| Crystal | Symmetry | Method | Lowest zone-center optical phonon frequency (negative if imaginary) [cm-1] |
|---|---|---|---|
| Ag2CdSiSeTe3 | Cm | DFT-PBEsol | 27.23 |
| Cu2O3 | Fdd2 | SevenNet-l3i5 (machine-learned potential) | 108.9 |
| Sc6Sb5Se | C2/m | DFT-PBEsol | 65.54 |
| Ti5VRh6 | Immm | DFT-PBEsol | 68.53 |
| Sc3Pd2In3 | P-62m | PET-MAD-S 1.6 (machine-learned potential) | 71.47 |
| Zr2MoGe2 | P4/mbm | DFT-PBEsol | 77.13 |
| MgMnSi | P4/nmm | DFT-PBEsol | 178.5 |
| Ti2Pd2AlSb | I-42d | DFT-PBEsol | 104.2 |
| Hf3RhCo2Al3 | P-62m | DFT-PBEsol | 98.64 |
| MgIrO4 | P21/c | DFT-PBEsol | 107.5 |
| Ca2Pd6Sb3 | P-62m | DFT-PBEsol | 64.29 |
| Nb3WMo2 | Imma | DFT-PBEsol | 126.2 |